We ran r²SCAN, an upper bound on ordered Cd<sub>0.5</sub>Zn<sub>0.5</sub>O (#33) and found that its depth of the polar well is 48.4 meV per atom and its barrier to reversing the polarisation is 48.4 meV per atom.
We ran r²SCAN+rVV10, an upper bound on InSbSi<sub>2</sub>Se<sub>6</sub> (#163) and found that its depth of the polar well is 0.0 meV per atom and its barrier to reversing the polarisation is 0.0 meV per atom.